silicon-I, (Fe(i) + Al(Si)) complex, charge 0, spin 3/2, about Cs symmetry, nucleus: Si with 3 Si at 2.35 to 2.36 Å, 1 Al at 2.49 Å and 1 Fe at 2.68 Å, 2.68 Å from the atom with the most spin / DD-PBE0 on HSE06 geometries / Voronoi spin population of the atom 0.046 electrons
4H-silicon carbide (space group P6_3mc), (F(i) + V(Si)) complex, 4H polytype, charge 0, spin 3/2, on the hexagonal site of Si, about Cs symmetry, nucleus: Si with 4 C at 1.83 to 1.90 Å, 1.83 Å from the atom with the most spin, mean of 4 alike / DD-PBE0 on HSE06 geometries (remark: a state with opposed spins is lower; not HSE06's ground state) / Voronoi spin population of the atom 0.015 electrons
beta-silicon nitride (space group P6_3/m), Zr(Si) defect, charge -1, spin 1/2, about Cs symmetry, nucleus: Zr with 5 N at 2.02 to 2.70 Å, part of the defect and with the most spin / r²SCAN on HSE06 geometries / Voronoi spin population of the atom 0.467 electrons
alpha-quartz SiO2 (space group P3221), P on Si's site next to interstitial H, charge -1, spin 1/2, about C1 symmetry, nucleus: Si with 4 O at 1.59 to 1.63 Å, 2.97 Å from the atom with the most spin / DD-PBE0 on HSE06 geometries (remark: this charge is never the stable one) / Voronoi spin population of the atom 0.007 electrons
monoclinic hafnium oxide, V(O) defect, charge -2, spin 1, on the O site with 4 Hf at a mean 2.20 Å, about C1 symmetry, nucleus: Hf with 6 O at 2.05 to 2.29 Å, 3.3 Å from the atom with the most spin / r²SCAN on HSE06 geometries (remark: the ground state is unsure) / Voronoi spin population of the atom 0.279 electrons